Calculations on zircon-type thulium orthovanadate with PBEsol yield a formation energy of -3.12 eV/atom.